Compound  Symmetry  Case  Method  Remark  Result
LaRhC2  P41, tetragonal  Pd_{Rh} center, 1 out of 8  r²SCAN+rVV10  -  substitution energy 0.56 eV
AgCd  Pm-3m  (110) surface, 9.4 Å film  DFT (r2SCAN)  -  surface energy 0.79 J/m2
MgCdSeTe  Cc, monoclinic  (010)-oriented surface, 4.4-Å-thick slab  hybrid DFT (HSE06)  -  calculated band gap 3.33 eV
AuSn  Pnma, orthorhombic  -  DFT (r2SCAN)  -  density of states within about 0.2 eV of the Fermi level 0.439 states/eV per atom
InAlSbAs  P3m1, trigonal  -  hybrid DFT (HSE06)  -  formation energy -0.34 eV/atom
Zr3Co2Ag  P4/mmm  -  DFT (PBEsol)  -  volume 16.7 Å³/atom
BaOsO3  Pm-3m, cubic  Va_{Os}^{0} center, 35-atom simulation cell  HISS  -  net spin moment of the cell 16 μB; largest spin moment on one atom 1.403 μB
YbFe2Ge2  I4/mmm, tetragonal  (100)-oriented surface, 5.8-Å-thick slab  hybrid DFT (HSE06)  doubtful: it includes the strain energy of another functional's geometry  surface energy 1.19 J/m2
magnesium tantalate  C2/m, monoclinic  -  hybrid DFT (HSE06)  doubtful  hole mass (harmonic mean over directions) 2.400 m_e
TiCu2  P63/mmc  -  PET-OMat-S (machine-learned potential)  -  shear modulus (Hill average) 48.67 GPa; Young's modulus (Hill average) 129.0 GPa; elastic constant C11 195.3 GPa; elastic constant C12 88.65 GPa; elastic constant C13 85.46 GPa; elastic constant C33 197.6 GPa
Cd6SO5  R3, rhombohedral  -  MACE-MPA-0 (machine-learned potential)  -  bulk modulus 80 GPa
TaMoNiAl  F-43m, cubic  (110)-oriented surface, 4.3-Å-thick slab  EAM (force field)  -  surface energy 1.48 J/m2